At the CCSD(T)//PBE0-D3(BJ) level, the gas-phase reaction SiH3N(C(CH3)(NCH3))(CH3) → SiH3NC(CH3)(NCH3) + CH3 (remark: not checked against measurements; a species has a lower, rearranged form) shows a ΔH_298K of reaction of 345.1 kJ mol⁻¹. According to LAK on r2SCAN geometries, an O atom (of a hydroxyl; neighbours Ga at 1.94 Å (which has 5 O), Zn at 2.05 Å (5 O); H at 0.967 Å; 0.97 Å from the defect) at interstitial H (charge -1; as a hydroxyl; nearest metals Zn at 2.4 Å, Ga at 2.4 Å, Ga at 2.8 Å, Ga at 3.4 Å and Ga at 3.6 Å) in non-crystalline InGaZnO4 formed by cooling at 270 kelvin per picosecond (remark: such values missed their lab check; a learned potential made the glass; metals trap two of the electrons, and in HSE06 such forms are almost never as stable as charge +1; includes a lasting rearrangement of the glass) has a nuclear quadrupole coupling constant C_Q of ¹⁷O of -6.57 MHz and a η_Q of 0.72.